Q: What does r²SCAN on HSE06 geometries give for a nitrogen-site vacancy adjacent to boron at the aluminum position (V_{N}–B_{Al}) in wurtzite aluminum nitride (charge 0, spin 1/2, about Cs symmetry, nucleus: Al with 3 N at 1.90 to 1.92 Å, 3.34 Å from the atom with the most spin, mean of 2 alike) (remark: the isotropic part lacks core polarization)?
A: The isotropic ²⁷Al hyperfine coupling a is 3.17 MHz and the axial ²⁷Al hyperfine coupling b (A∥ = a + 2b) is 3.14 MHz.

Q: What does HSE06 give for an aluminum-site vacancy adjacent to nitrogen at the oxygen position (V_{Al}–N_{O}) in theta-alumina (charge -2, spin 1, on the Al site with 4 O at a mean 1.77 Å and the O site with 3 Al at a mean 1.83 Å, about Cs symmetry, nucleus: Al with 5 O at 1.84 to 2.09 Å and 1 N at 1.93 Å, 1.93 Å from the atom with the most spin, mean of 2 alike) (remark: the isotropic part lacks core polarization)?
A: The isotropic ²⁷Al hyperfine coupling a is -10.9 MHz and the axial ²⁷Al hyperfine coupling b (A∥ = a + 2b) is 2.64 MHz.